sodium niobium oxide (Na<sub>3</sub>NbO<sub>4</sub>) in C2/m, #12 by r²SCAN → pressure coefficient of the band gap dE_g/dP 24.0 meV/GPa, calculated derivative of the band gap with respect to ln V -1.79 eV, calculated derivative of the smallest direct gap with respect to ln V -1.81 eV, B 74.8 GPa
strontium calcium gold oxide (Sr<sub>4</sub>CaAu<sub>2</sub>O<sub>8</sub>) in I4/mmm, #139 by r²SCAN → pressure coefficient of the band gap dE_g/dP 3.8 meV/GPa, calculated derivative of the band gap with respect to ln V -0.39 eV, calculated derivative of the smallest direct gap with respect to ln V -0.39 eV, B 102 GPa
eldfellite (NaFeS<sub>2</sub>O<sub>8</sub>) by r²SCAN+U → pressure coefficient of the band gap dE_g/dP 12.1 meV/GPa, calculated derivative of the band gap with respect to ln V -0.41 eV, calculated derivative of the smallest direct gap with respect to ln V -0.45 eV, relative change in magnetic moment per unit volumetric strain, (dM/M)/(dV/V) 0.00, B 33.8 GPa
Ba3Ho4O9 in R32 by r²SCAN (remark: 4f levels left out) → pressure coefficient of the band gap dE_g/dP 26.0 meV/GPa, calculated derivative of the band gap with respect to ln V -2.99 eV, calculated derivative of the smallest direct gap with respect to ln V -2.99 eV, B 115 GPa